Computed values

Crystal	Symmetry	Theory	Result
KIF	I4/mmm, No. 139	r²SCAN shifted to the HSE06 gap with spin–orbit coupling	n∞ 1.88; high-frequency dielectric constant ε∞ 3.52; n at 589 nm 1.97; long-wavelength refractive-index anisotropy 0.626; optical anisotropy Δn (589 nm) 0.775; direct optical absorption onset E_onset at 1 μm⁻¹ 2.48 eV
C6H9IS3	P-1	r²SCAN+rVV10 shifted to the HSE06 gap	n∞ 1.88; high-frequency dielectric constant ε∞ 3.54; n at 589 nm 1.95; long-wavelength refractive-index anisotropy 0.301; optical anisotropy Δn (589 nm) 0.342; Abbe number Vd 18
Na3AgZr2Se6 (sodium silver zirconium selenide)	C2/m, No. 12	r²SCAN shifted to the HSE06 gap	n∞ 2.73; high-frequency dielectric constant ε∞ 7.47; n at 589 nm 3.66; long-wavelength refractive-index anisotropy 0.306; optical anisotropy Δn (589 nm) 1.134; direct optical absorption onset E_onset at 1 μm⁻¹ 1.99 eV
PaO2F	P3m1, No. 156	r²SCAN shifted to the HSE06 gap	n∞ 2.03; high-frequency dielectric constant ε∞ 4.11; n at 589 nm 2.08; long-wavelength refractive-index anisotropy 0.179; optical anisotropy Δn (589 nm) 0.187; Abbe number Vd 29